monoclinic BaSrCa4O6 (#12) was studied in PBEsol, where its enthalpy of mixing ΔH_mix from the P-3m1 end members SrCa2O3 and BaCa2O3 equals 8.005 meV atom⁻¹.